{"compound": "zincite (ZnO)", "system": "Pt substituting for Zn (PtZn), charge +1, spin 1/2, about Cs symmetry, nucleus: Pt with 5 O at 2.03 to 2.21 Å, part of the defect and with the most spin", "method": "PBEsol on HSE06 geometries", "remark": "transition-metal guests' couplings missed their lab check; much of the isotropic part may be the PAW potential's error; the orbital term is left out, and may be large", "¹⁹⁵Pt isotropic hyperfine constant [MHz]": 1615}